Simulation summary

[DFT-LDA] Sr4Zn intermetallic (I4/mmm) (remark: doubtful: it includes the strain energy of another functional's geometry): ΔHf = -0.05 eV per atom
[r²SCAN+D3(BJ)] calcium aluminum oxide CaAl2O4 (Fd-3m): ΔHf = -3.23 eV per atom; vs experimental value: CaAl2O4 (P21/c): formation enthalpy -2327 kJ/mol (298 K)